Computed values

O–O bond cleavage (O$_2$* → 2 O*) on Ir(111) at a Cp precoverage of 1.2 per nm², 1.61 nm² cell; rev-vdW-DF2; r‡(O–O), breaking bond 1.68 angstrom; TS imaginary mode frequency with a frozen slab (absolute value) 380 cm⁻¹; net atomic Bader charges summed over the adsorbate in the transition state -0.92 e; zero-point energy correction to the forward activation energy -0.03 eV